First-principles data

| formula | symmetry | theory | mean imaginary part of the interband dielectric function from 800 to 2500 nm |
|---|---|---|---|
| Sc₂TaIr₉ | P4/mmm | r2SCAN | 44 |
| FeCo₂AuN | P4/mmm | r2SCAN | 29 |
| SmZn₁₂ | I4/mmm | r2SCAN | 41 |
| Sr₃Sn₂Si₂ | Immm | r2SCAN | 16 |